Computed values

compound	space group	functional	result
Li2Sc2PaSe6	C2/m	DFT (r2SCAN)	hole mass (at 13° from a) 30 m_e
La3V2N6	I4/mmm	DFT (r2SCAN)	mean Bader basin volume (La) 18.4 Å³; mean Bader basin volume (V) 8.1 Å³; mean Bader basin volume (N) 13.4 Å³